Relaxed structures from a DFT study of Ni at the coincidence interface of Mo(110) with two sheets of graphene

They can include metastable forms and reference structures, such as a clean host or a free molecule. Learned potentials proposed many of the starting structures, and made any amorphous part.

A periodic cell (127 Mo and 1 Ni atoms), relaxed in r2SCAN+rVV10:
128
Lattice="12.5754 0 0 0 12.5754 0 0 0 12.5754" pbc="T T T"
Ni -0.001 0.002 0
Mo 3.089 0.001 -0.001
Mo 6.287 0.001 0
Mo 9.485 0 0
Mo 0 3.091 -0.001
Mo 6.287 3.143 -0.001
Mo 9.435 3.14 0
Mo 0 6.288 0
Mo 3.143 6.289 -0.001
Mo 6.287 6.288 0
Mo 9.432 6.288 0
Mo 3.14 9.436 -0.001
Mo 6.287 9.434 0
Mo 9.434 9.435 0.001
Mo -0.001 9.486 0
Mo 1.574 1.575 1.574
Mo 4.713 1.571 1.57
Mo 7.861 1.571 1.57
Mo 11 1.576 1.574
Mo 1.57 4.715 1.569
Mo 4.714 4.715 1.57
Mo 7.861 4.714 1.57
Mo 11.006 4.715 1.569
Mo 1.57 7.862 1.569
Mo 4.713 7.862 1.571
Mo 7.861 7.862 1.57
Mo 11.004 7.861 1.57
Mo 1.575 11.002 1.574
Mo 4.713 11.007 1.569
Mo 7.861 11.005 1.57
Mo 10.999 10.999 1.575
Mo -0.001 0 3.088
Mo 3.141 0.001 3.141
Mo 6.287 0.001 3.141
Mo 9.434 0.001 3.14
Mo 0.001 3.141 3.14
Mo 3.146 3.146 3.145
Mo 6.288 3.143 3.142
Mo 9.43 3.147 3.146
Mo 0 6.288 3.141
Mo 3.143 6.288 3.142
Mo 6.287 6.288 3.146
Mo 9.433 6.288 3.143
Mo -0.001 9.436 3.14
Mo 3.146 9.431 3.145
Mo 6.287 9.433 3.142
Mo 9.43 9.431 3.146
Mo 1.569 1.571 4.713
Mo 4.714 1.571 4.714
Mo 7.862 1.571 4.714
Mo 11.005 1.571 4.713
Mo 1.57 4.715 4.713
Mo 4.714 4.716 4.714
Mo 7.861 4.715 4.714
Mo 11.005 4.715 4.713
Mo 1.57 7.862 4.713
Mo 4.714 7.861 4.714
Mo 7.86 7.861 4.714
Mo 11.005 7.862 4.713
Mo 1.569 11.006 4.714
Mo 4.713 11.005 4.713
Mo 7.861 11.005 4.713
Mo 11.005 11.006 4.714
Mo 0 0.001 6.287
Mo 3.141 0.001 6.288
Mo 6.287 0.001 6.287
Mo 9.434 0.001 6.287
Mo 0 3.143 6.287
Mo 3.142 3.143 6.287
Mo 6.287 3.148 6.287
Mo 9.432 3.143 6.288
Mo 0 6.288 6.287
Mo 3.147 6.288 6.287
Mo 6.287 6.288 6.287
Mo 9.428 6.288 6.288
Mo -0.001 9.434 6.287
Mo 3.142 9.433 6.287
Mo 6.288 9.429 6.287
Mo 9.432 9.433 6.288
Mo 1.57 1.571 7.86
Mo 4.713 1.571 7.861
Mo 7.861 1.571 7.861
Mo 11.005 1.57 7.861
Mo 1.57 4.715 7.861
Mo 4.714 4.715 7.86
Mo 7.861 4.715 7.86
Mo 11.004 4.714 7.862
Mo 1.57 7.862 7.861
Mo 4.714 7.862 7.86
Mo 7.86 7.861 7.86
Mo 11.004 7.862 7.861
Mo 1.569 11.006 7.862
Mo 4.713 11.005 7.861
Mo 7.861 11.005 7.861
Mo 11.005 11.005 7.862
Mo 3.14 0.001 9.434
Mo 6.288 0.001 9.434
Mo 9.434 0.001 9.434
Mo 0 3.141 9.435
Mo 3.145 3.146 9.428
Mo 6.287 3.143 9.432
Mo 9.429 3.146 9.43
Mo -0.001 6.288 9.433
Mo 3.142 6.288 9.432
Mo 6.288 6.288 9.429
Mo 9.432 6.288 9.433
Mo 3.145 9.43 9.428
Mo 6.287 9.433 9.433
Mo 9.429 9.43 9.43
Mo 12.574 9.436 9.435
Mo 0 0.001 9.487
Mo 1.576 1.577 10.999
Mo 4.714 1.571 11.005
Mo 7.861 1.57 11.006
Mo 11 1.574 11
Mo 1.57 4.715 11.005
Mo 4.713 4.714 11.004
Mo 7.861 4.714 11.004
Mo 11.005 4.714 11.005
Mo 1.569 7.862 11.005
Mo 4.713 7.862 11.005
Mo 7.861 7.861 11.004
Mo 11.005 7.862 11.005
Mo 1.574 11 11.001
Mo 4.714 11.006 11.004
Mo 7.862 11.005 11.005
Mo 11.001 11.001 11
Mo 3.141 3.141 12.574

A periodic cell (128 Mo and 1 Ni atoms), relaxed in r2SCAN+rVV10:
129
Lattice="12.5754 0 0 0 12.5754 0 0 0 12.5754" pbc="T T T"
Mo 9.421 -0.001 0.002
Mo 12.561 0.005 0.002
Mo 6.111 2.771 0.008
Mo 3.12 3.146 0.004
Mo 9.402 3.141 0.002
Mo 12.558 3.151 0.002
Mo 3.119 6.292 0.003
Mo 9.4 6.297 0
Mo 12.558 6.287 0.002
Mo 6.111 6.664 0.007
Mo 3.118 9.45 0.002
Mo 9.422 9.438 0.001
Mo 12.561 9.435 0.002
Mo 6.284 9.511 0.003
Mo 6.284 12.502 0.003
Mo 3.118 12.564 0.002
Mo 4.661 1.514 1.617
Mo 7.865 1.549 1.598
Mo 1.561 1.576 1.575
Mo 11.003 1.574 1.566
Mo 1.592 4.72 1.571
Mo 4.747 4.719 1.578
Mo 11.03 4.72 1.574
Mo 1.562 7.863 1.575
Mo 4.661 7.926 1.615
Mo 7.865 7.892 1.597
Mo 11.003 7.865 1.567
Mo 1.555 11.007 1.574
Mo 4.695 11.008 1.589
Mo 7.864 11.007 1.584
Mo 10.999 11.008 1.573
Mo 8.035 4.721 1.944
Mo 9.434 0.001 3.149
Mo 12.57 0.003 3.146
Mo 0.012 3.147 3.145
Mo 3.146 3.153 3.149
Mo 0.012 6.292 3.144
Mo 3.146 6.287 3.149
Mo 9.435 9.44 3.148
Mo 12.57 9.436 3.145
Mo 3.127 -0.001 3.16
Mo 6.284 3.124 3.172
Mo 9.486 3.108 3.207
Mo 6.285 6.316 3.173
Mo 9.487 6.332 3.205
Mo 3.128 9.44 3.16
Mo 6.286 9.451 3.157
Mo 6.285 12.564 3.158
Mo 1.579 1.576 4.72
Mo 4.717 1.573 4.722
Mo 7.866 1.564 4.732
Mo 11.022 1.563 4.721
Mo 1.589 4.72 4.717
Mo 4.727 4.72 4.721
Mo 11.031 4.72 4.73
Mo 1.579 7.864 4.72
Mo 4.716 7.867 4.721
Mo 7.865 7.876 4.732
Mo 11.022 7.878 4.721
Mo 1.573 11.008 4.718
Mo 4.717 11.007 4.726
Mo 7.866 11.007 4.722
Mo 11.011 11.008 4.718
Mo 7.867 4.72 4.794
Mo 0.001 0.005 6.289
Mo 3.14 0.005 6.29
Mo 6.283 0 6.291
Mo 0.021 3.147 6.289
Mo 3.152 3.149 6.291
Mo 6.286 3.138 6.291
Mo 9.456 3.134 6.29
Mo 0.02 6.293 6.289
Mo 3.152 6.29 6.29
Mo 6.286 6.302 6.291
Mo 9.456 6.306 6.289
Mo 0.001 9.435 6.29
Mo 3.139 9.435 6.29
Mo 6.284 9.441 6.291
Mo 9.433 9.444 6.29
Mo 9.433 12.571 6.29
Mo 7.865 1.565 7.847
Mo 7.866 4.72 7.782
Mo 11.032 4.72 7.847
Mo 7.865 7.875 7.847
Mo 1.579 1.577 7.86
Mo 4.716 1.572 7.859
Mo 11.022 1.563 7.857
Mo 1.589 4.721 7.862
Mo 4.727 4.72 7.859
Mo 1.58 7.863 7.86
Mo 4.716 7.867 7.859
Mo 11.023 7.878 7.856
Mo 1.573 11.008 7.862
Mo 4.718 11.007 7.855
Mo 7.866 11.007 7.856
Mo 11.011 11.008 7.863
Mo 3.127 0 9.42
Mo 9.433 0 9.43
Mo 12.571 0.003 9.434
Mo 0.013 3.147 9.434
Mo 6.285 3.124 9.411
Mo 9.489 3.104 9.37
Mo 3.146 3.154 9.433
Mo 0.013 6.292 9.434
Mo 3.147 6.284 9.433
Mo 6.285 6.315 9.409
Mo 9.489 6.335 9.37
Mo 3.127 9.438 9.42
Mo 6.284 9.45 9.424
Mo 9.434 9.441 9.43
Mo 12.57 9.437 9.434
Mo 6.283 12.563 9.424
Mo 8.044 4.721 10.624
Mo 4.661 1.513 10.965
Mo 1.562 1.576 11.004
Mo 7.863 1.551 10.982
Mo 11.003 1.574 11.011
Mo 1.59 4.72 11.01
Mo 4.745 4.721 11
Mo 11.03 4.72 11.004
Mo 1.562 7.863 11.005
Mo 4.662 7.927 10.966
Mo 7.864 7.889 10.982
Mo 11.003 7.866 11.011
Mo 1.554 11.007 11.007
Mo 4.694 11.008 10.991
Mo 7.864 11.008 10.995
Mo 10.998 11.008 11.008
Ni 7.075 4.717 12.566

A periodic cell (88 C, 95 Mo and 1 Ni atoms), relaxed in r2SCAN+rVV10 with the first 60 atoms held:
184
Lattice="1.8149 10.2666 0 -9.9819 5.1333 0 1.5356 -0.8638 19.158" pbc="T T T"
C -5.473 10.73 13.515
C -4.086 11.024 13.556
C -4.894 8.398 13.664
C -3.52 8.694 13.7
C -5.863 9.403 13.68
C -3.122 10.023 13.72
C -6.438 11.729 13.681
C -6.036 13.057 13.738
C -4.665 13.352 13.743
C -3.699 12.345 13.768
C -5.284 7.086 13.942
C -6.088 4.4 14.004
C 2.191 6.304 14.019
C -2.564 7.698 13.98
C -7.204 9.109 14.049
C -6.99 14.052 14.034
C -4.173 2.376 14.132
C -4.732 4.732 14.127
C -8.411 5.111 14.133
C -7.046 5.419 14.098
C -4.325 6.07 14.054
C -2.96 6.374 14.087
C -6.639 6.76 14.107
C -1.772 10.313 14.091
C 1.794 4.966 14.169
C 1.209 7.289 14.19
C -7.604 7.77 14.231
C -1.184 7.99 14.183
C 1.611 8.627 14.218
C -0.783 9.33 14.216
C 0.599 0.989 14.321
C -1.795 1.696 14.327
C 0.995 2.318 14.279
C -3.769 3.719 14.279
C -2.386 4.034 14.284
C 0.403 4.657 14.289
C -1.989 5.363 14.285
C -0.193 6.996 14.263
C 0.618 9.624 14.3
C -1.373 11.651 14.26
C -0.797 0.695 14.408
C -1.396 3.029 14.396
C 0.005 3.324 14.389
C -0.593 5.658 14.356
Mo -6.158 7.075 16.447
Mo 1.085 1.962 16.542
Mo -7.962 4.524 16.469
Mo -5.227 4.489 16.457
Mo -2.489 4.467 16.54
Mo -3.43 7.044 16.461
Mo 2.043 7.047 16.482
Mo -0.707 7.073 16.534
Mo -7.042 9.609 16.457
Mo -4.327 9.641 16.536
Mo -1.64 9.649 16.503
Mo 1.114 9.608 16.546
Mo -5.235 12.199 16.531
Mo -2.529 12.222 16.48
Mo -1.604 1.899 16.568
Mo 0.206 4.518 16.552
Mo -0.414 2.793 1.747
Mo -9.497 5.361 1.743
Mo -6.783 5.368 1.733
Mo -4.06 5.371 1.745
Mo -7.681 7.928 1.734
Mo -4.966 7.937 1.738
Mo 0.488 7.93 1.748
Mo -8.59 10.5 1.743
Mo -5.873 10.497 1.736
Mo -6.78 13.065 1.736
Mo -4.059 13.061 1.744
Mo -3.149 2.8 1.75
Mo -1.321 5.364 1.752
Mo -2.235 7.926 1.752
Mo -3.148 10.492 1.751
Mo -0.426 10.496 1.753
Mo -1.334 1.514 3.978
Mo -7.681 4.086 3.963
Mo -4.962 4.086 3.966
Mo -2.236 4.081 3.973
Mo 0.481 4.082 3.971
Mo -8.591 6.649 3.971
Mo -3.139 6.645 3.969
Mo -5.873 6.655 3.955
Mo -0.429 6.654 3.989
Mo -6.786 9.219 3.96
Mo -4.05 9.21 3.971
Mo -1.321 9.208 3.975
Mo 1.392 9.219 3.974
Mo -7.682 11.783 3.98
Mo -4.966 11.787 3.956
Mo -2.237 11.777 3.966
Mo 0.49 0.225 6.208
Mo -3.136 2.822 6.2
Mo -0.42 2.789 6.22
Mo -6.779 5.362 6.192
Mo -4.061 5.377 6.185
Mo -1.346 5.363 6.228
Mo 1.363 5.364 6.193
Mo -7.712 7.92 6.189
Mo -4.974 7.913 6.157
Mo -2.268 7.948 6.247
Mo 0.481 7.941 6.229
Mo -5.839 10.478 6.177
Mo -3.117 10.516 6.174
Mo -0.408 10.509 6.207
Mo -6.769 13.073 6.175
Mo -4.034 13.077 6.175
Ni -4.117 9.21 8.231
Mo -1.334 1.501 8.334
Mo -4.932 4.082 8.346
Mo -2.238 4.059 8.331
Mo -5.862 6.672 8.315
Mo -6.807 9.204 8.278
Mo -7.649 11.768 8.325
Mo -4.954 11.803 8.309
Mo -7.681 4.119 8.368
Mo 0.479 4.11 8.419
Mo -0.392 6.647 8.422
Mo -8.607 6.665 8.411
Mo -3.131 6.662 8.403
Mo 1.389 9.197 8.39
Mo -1.349 9.258 8.368
Mo -2.245 11.762 8.382
C -4.107 9.877 10.229
C -4.512 8.528 10.25
C -5.92 8.23 10.376
C -2.708 10.191 10.397
C -6.507 10.572 10.385
C -5.108 10.873 10.405
C -3.539 7.528 10.547
C -6.91 9.232 10.51
C -4.711 12.196 10.542
C -5.707 13.206 10.549
C -7.127 4.27 10.645
C -5.725 4.568 10.65
C -5.324 5.91 10.639
C 1.11 6.119 10.62
C -6.317 6.899 10.591
C -2.165 7.83 10.577
C -1.76 9.171 10.611
C -7.493 11.575 10.568
C -3.314 12.512 10.575
C -7.101 12.915 10.584
C -3.93 6.209 10.74
C 0.148 7.136 10.715
C -8.294 8.924 10.734
C -2.324 11.518 10.689
C -4.733 3.583 10.752
C 0.705 4.782 10.829
C -8.112 5.27 10.818
C -7.711 6.604 10.781
C -1.211 6.804 10.785
C 0.557 8.478 10.791
C 1.918 8.789 10.833
C -0.405 9.497 10.832
C 0.505 -0.16 11.047
C 1.292 2.462 10.955
C -2.802 1.549 11.083
C -3.377 3.881 11.098
C -2.977 5.212 11.082
C -1.607 5.506 11.137
C -0.018 10.809 11.137
C -0.641 4.499 11.195
C -0.457 0.834 11.268
C -0.056 2.171 11.304
C -2.419 2.875 11.301
C -1.032 3.173 11.391
Mo -7.052 5.779 18.642
Mo -4.333 5.791 18.639
Mo -5.225 8.354 18.645
Mo 0.213 0.648 18.71
Mo -6.164 3.215 18.652
Mo -3.449 3.212 18.679
Mo -0.7 3.216 18.724
Mo 2.048 3.226 18.677
Mo -1.61 5.784 18.703
Mo 1.132 5.792 18.68
Mo -2.513 8.339 18.674
Mo 0.204 8.346 18.686
Mo 2.921 8.353 18.675
Mo -6.144 10.929 18.655
Mo -3.436 10.903 18.666
Mo -0.723 10.904 18.69

A periodic cell (88 C, 95 Mo and 1 Ni atoms), relaxed in r2SCAN+rVV10 with the first 60 atoms held:
184
Lattice="1.8149 10.2666 0 -9.9819 5.1333 0 1.5356 -0.8638 19.158" pbc="T T T"
C -5.473 10.73 13.515
C -4.086 11.024 13.556
C -4.894 8.398 13.664
C -3.52 8.694 13.7
C -5.863 9.403 13.68
C -3.122 10.023 13.72
C -6.438 11.729 13.681
C -6.036 13.057 13.738
C -4.665 13.352 13.743
C -3.699 12.345 13.768
C -5.284 7.086 13.942
C -6.088 4.4 14.004
C 2.191 6.304 14.019
C -2.564 7.698 13.98
C -7.204 9.109 14.049
C -6.99 14.052 14.034
C -4.173 2.376 14.132
C -4.732 4.732 14.127
C -8.411 5.111 14.133
C -7.046 5.419 14.098
C -4.325 6.07 14.054
C -2.96 6.374 14.087
C -6.639 6.76 14.107
C -1.772 10.313 14.091
C 1.794 4.966 14.169
C 1.209 7.289 14.19
C -7.604 7.77 14.231
C -1.184 7.99 14.183
C 1.611 8.627 14.218
C -0.783 9.33 14.216
C 0.599 0.989 14.321
C -1.795 1.696 14.327
C 0.995 2.318 14.279
C -3.769 3.719 14.279
C -2.386 4.034 14.284
C 0.403 4.657 14.289
C -1.989 5.363 14.285
C -0.193 6.996 14.263
C 0.618 9.624 14.3
C -1.373 11.651 14.26
C -0.797 0.695 14.408
C -1.396 3.029 14.396
C 0.005 3.324 14.389
C -0.593 5.658 14.356
Mo -6.158 7.075 16.447
Mo 1.085 1.962 16.542
Mo -7.962 4.524 16.469
Mo -5.227 4.489 16.457
Mo -2.489 4.467 16.54
Mo -3.43 7.044 16.461
Mo 2.043 7.047 16.482
Mo -0.707 7.073 16.534
Mo -7.042 9.609 16.457
Mo -4.327 9.641 16.536
Mo -1.64 9.649 16.503
Mo 1.114 9.608 16.546
Mo -5.235 12.199 16.531
Mo -2.529 12.222 16.48
Mo -1.604 1.899 16.568
Mo 0.206 4.518 16.552
Mo -0.414 2.795 1.748
Mo -9.496 5.36 1.741
Mo -6.78 5.365 1.738
Mo -4.059 5.37 1.741
Mo -7.68 7.926 1.732
Mo -4.965 7.937 1.738
Mo 0.486 7.933 1.748
Mo -8.585 10.498 1.745
Mo -5.871 10.499 1.736
Mo -3.146 10.492 1.749
Mo -6.775 13.064 1.737
Mo -4.059 13.063 1.745
Mo -3.147 2.797 1.756
Mo -1.32 5.362 1.752
Mo -2.23 7.925 1.751
Mo -0.421 10.495 1.752
Mo -1.325 1.514 3.977
Mo -7.687 4.088 3.963
Mo -4.959 4.082 3.961
Mo -2.236 4.083 3.978
Mo 0.488 4.082 3.976
Mo -8.588 6.649 3.97
Mo -3.142 6.643 3.971
Mo -0.422 6.649 3.981
Mo -5.872 6.651 3.964
Mo -6.778 9.218 3.957
Mo -4.047 9.209 3.961
Mo -1.33 9.213 3.987
Mo 1.4 9.214 3.983
Mo -7.69 11.789 3.966
Mo -4.961 11.783 3.966
Mo -2.229 11.779 3.966
Mo -5.885 10.488 6.15
Mo 0.501 0.229 6.215
Mo -3.131 2.814 6.194
Mo -0.425 2.785 6.222
Mo -6.771 5.358 6.191
Mo -4.055 5.377 6.199
Mo -1.339 5.365 6.23
Mo 1.363 5.354 6.194
Mo -7.707 7.909 6.198
Mo -4.968 7.924 6.163
Mo -2.241 7.921 6.217
Mo 0.487 7.937 6.223
Mo -3.164 10.526 6.197
Mo -0.407 10.5 6.205
Mo -6.74 13.05 6.204
Mo -4.023 13.091 6.168
Ni -4.897 11.834 8.223
Mo -1.323 1.508 8.34
Mo -4.94 4.041 8.348
Mo -2.231 4.07 8.346
Mo -5.873 6.634 8.326
Mo -6.781 9.215 8.312
Mo -4.093 9.222 8.3
Mo -7.643 11.748 8.3
Mo -2.205 11.768 8.344
Mo -7.699 4.096 8.369
Mo 0.482 4.116 8.421
Mo -3.147 6.648 8.407
Mo -8.598 6.668 8.407
Mo -0.389 6.667 8.419
Mo -1.346 9.248 8.374
Mo 1.383 9.21 8.386
C -5.119 10.939 10.21
C -4.715 12.288 10.24
C -6.529 10.636 10.319
C -4.131 9.944 10.442
C -2.735 10.249 10.45
C -3.315 12.589 10.449
C -5.929 8.307 10.494
C -4.531 8.618 10.533
C -7.502 11.646 10.515
C -7.105 12.988 10.492
C -5.716 13.282 10.464
C -7.14 4.336 10.645
C -5.741 4.638 10.633
C 1.099 6.186 10.61
C -6.334 6.968 10.63
C -6.924 9.302 10.553
C -2.336 11.589 10.63
C -4.748 3.651 10.707
C -5.341 5.98 10.667
C 0.137 7.2 10.725
C -3.551 7.602 10.681
C -2.178 7.898 10.726
C -1.77 9.235 10.665
C 0.696 4.851 10.849
C -3.947 6.275 10.779
C -7.724 6.669 10.836
C 0.55 8.544 10.759
C 1.911 8.861 10.774
C -8.304 8.993 10.776
C -0.413 9.563 10.829
C -8.12 5.336 10.87
C -1.22 6.878 10.873
C -2.81 1.618 11.027
C 1.285 2.531 11.005
C 0.496 -0.095 11.051
C -3.389 3.944 11.053
C -2.989 5.274 11.07
C -0.025 10.879 11.105
C -0.649 4.566 11.212
C -1.618 5.571 11.165
C -0.466 0.901 11.262
C -0.068 2.237 11.324
C -2.428 2.942 11.252
C -1.045 3.239 11.385
Mo -7.049 5.779 18.646
Mo -4.332 5.791 18.635
Mo -5.224 8.354 18.644
Mo 0.212 0.647 18.712
Mo -6.163 3.216 18.65
Mo -3.446 3.213 18.683
Mo -0.698 3.216 18.721
Mo 2.047 3.225 18.674
Mo -1.61 5.784 18.705
Mo 1.135 5.792 18.68
Mo -2.513 8.339 18.673
Mo 0.205 8.345 18.686
Mo 2.923 8.354 18.675
Mo -6.143 10.931 18.655
Mo -3.434 10.904 18.667
Mo -0.722 10.903 18.692

A periodic cell (88 C, 95 Mo and 1 Ni atoms), relaxed in r2SCAN+rVV10 with the first 60 atoms held:
184
Lattice="1.8149 10.2666 0 -9.9819 5.1333 0 1.5356 -0.8638 19.158" pbc="T T T"
C -5.473 10.73 13.515
C -4.086 11.024 13.556
C -4.894 8.398 13.664
C -3.52 8.694 13.7
C -5.863 9.403 13.68
C -3.122 10.023 13.72
C -6.438 11.729 13.681
C -6.036 13.057 13.738
C -4.665 13.352 13.743
C -3.699 12.345 13.768
C -5.284 7.086 13.942
C -6.088 4.4 14.004
C 2.191 6.304 14.019
C -2.564 7.698 13.98
C -7.204 9.109 14.049
C -6.99 14.052 14.034
C -4.173 2.376 14.132
C -4.732 4.732 14.127
C -8.411 5.111 14.133
C -7.046 5.419 14.098
C -4.325 6.07 14.054
C -2.96 6.374 14.087
C -6.639 6.76 14.107
C -1.772 10.313 14.091
C 1.794 4.966 14.169
C 1.209 7.289 14.19
C -7.604 7.77 14.231
C -1.184 7.99 14.183
C 1.611 8.627 14.218
C -0.783 9.33 14.216
C 0.599 0.989 14.321
C -1.795 1.696 14.327
C 0.995 2.318 14.279
C -3.769 3.719 14.279
C -2.386 4.034 14.284
C 0.403 4.657 14.289
C -1.989 5.363 14.285
C -0.193 6.996 14.263
C 0.618 9.624 14.3
C -1.373 11.651 14.26
C -0.797 0.695 14.408
C -1.396 3.029 14.396
C 0.005 3.324 14.389
C -0.593 5.658 14.356
Mo -6.158 7.075 16.447
Mo 1.085 1.962 16.542
Mo -7.962 4.524 16.469
Mo -5.227 4.489 16.457
Mo -2.489 4.467 16.54
Mo -3.43 7.044 16.461
Mo 2.043 7.047 16.482
Mo -0.707 7.073 16.534
Mo -7.042 9.609 16.457
Mo -4.327 9.641 16.536
Mo -1.64 9.649 16.503
Mo 1.114 9.608 16.546
Mo -5.235 12.199 16.531
Mo -2.529 12.222 16.48
Mo -1.604 1.899 16.568
Mo 0.206 4.518 16.552
Mo -0.409 2.796 1.74
Mo -9.488 5.362 1.739
Mo -6.776 5.374 1.731
Mo -4.051 5.372 1.746
Mo -7.675 7.937 1.732
Mo -4.955 7.939 1.736
Mo 0.496 7.934 1.748
Mo -8.579 10.503 1.745
Mo -5.865 10.502 1.736
Mo -3.137 10.495 1.748
Mo -6.771 13.066 1.736
Mo -4.053 13.069 1.74
Mo -3.143 2.803 1.754
Mo -1.316 5.37 1.753
Mo -2.228 7.931 1.751
Mo -0.42 10.499 1.752
Mo -1.318 1.522 3.973
Mo -7.674 4.086 3.953
Mo -4.954 4.093 3.964
Mo -2.218 4.089 3.975
Mo 0.496 4.092 3.966
Mo -8.585 6.655 3.968
Mo -5.868 6.657 3.957
Mo -3.132 6.65 3.974
Mo -0.415 6.657 3.978
Mo -6.766 9.217 3.958
Mo -4.044 9.222 3.974
Mo -1.306 9.211 3.984
Mo 1.398 9.22 3.971
Mo -7.68 11.794 3.977
Mo -4.948 11.786 3.957
Mo -2.223 11.79 3.969
Mo 0.503 0.228 6.193
Mo -3.133 2.823 6.204
Mo -0.416 2.788 6.21
Mo -6.772 5.377 6.186
Mo -4.049 5.382 6.186
Mo -1.325 5.363 6.221
Mo 1.373 5.354 6.192
Mo -7.696 7.932 6.183
Mo -4.959 7.938 6.16
Mo -2.217 7.927 6.22
Mo -5.888 10.527 6.174
Mo -3.102 10.515 6.173
Mo -0.386 10.507 6.212
Mo -6.76 13.093 6.168
Mo -4.019 13.092 6.174
Mo 0.529 7.922 6.272
Ni -7.605 11.771 8.236
Mo -1.314 1.543 8.31
Mo -7.69 4.09 8.323
Mo -2.219 4.101 8.33
Mo -5.863 6.638 8.34
Mo -6.753 9.203 8.325
Mo -4.065 9.257 8.3
Mo -4.904 11.83 8.26
Mo -4.931 4.091 8.378
Mo 0.526 4.119 8.421
Mo -0.409 6.607 8.417
Mo -8.606 6.668 8.374
Mo -3.156 6.686 8.377
Mo -1.344 9.233 8.4
Mo 1.359 9.192 8.439
Mo -2.199 11.773 8.383
C -7.466 11.202 10.27
C -7.06 12.55 10.309
C -6.466 10.202 10.412
C -5.067 10.503 10.371
C -5.656 12.842 10.388
C 1.129 5.752 10.466
C -5.868 7.872 10.506
C -4.467 8.164 10.502
C -4.076 9.502 10.524
C -2.69 9.824 10.548
C -4.661 11.841 10.479
C -7.071 3.909 10.578
C -6.263 6.54 10.613
C 0.188 6.777 10.645
C 0.596 8.116 10.641
C 1.962 8.419 10.628
C -6.862 8.88 10.572
C -5.669 4.201 10.679
C -8.057 4.898 10.709
C -5.267 5.538 10.67
C -7.66 6.24 10.7
C -3.493 7.157 10.712
C -2.127 7.467 10.69
C -8.253 8.563 10.653
C -1.722 8.814 10.661
C -2.281 11.162 10.75
C -3.269 12.148 10.651
C -4.682 3.214 10.826
C 0.745 4.428 10.76
C -1.168 6.449 10.818
C -0.36 9.148 10.774
C -3.887 5.832 10.851
C -8.646 7.226 10.85
C 2.357 9.733 10.864
C -0.59 4.13 11.145
C -2.931 4.837 11.133
C -1.559 5.138 11.122
C -0.41 0.46 11.196
C -0.011 1.796 11.215
C -3.333 3.506 11.185
C 0.028 10.442 11.156
C -0.939 11.447 11.152
C -2.366 2.507 11.352
C -0.976 2.805 11.363
Mo -6.161 3.217 18.648
Mo -7.047 5.78 18.639
Mo -4.329 5.793 18.641
Mo -5.222 8.355 18.645
Mo 0.215 0.651 18.712
Mo -3.444 3.213 18.681
Mo -0.698 3.219 18.721
Mo 2.049 3.227 18.674
Mo -1.605 5.788 18.703
Mo 1.137 5.793 18.679
Mo -2.51 8.34 18.674
Mo 0.209 8.347 18.686
Mo 2.925 8.356 18.675
Mo -6.14 10.932 18.655
Mo -3.431 10.904 18.667
Mo -0.72 10.904 18.692
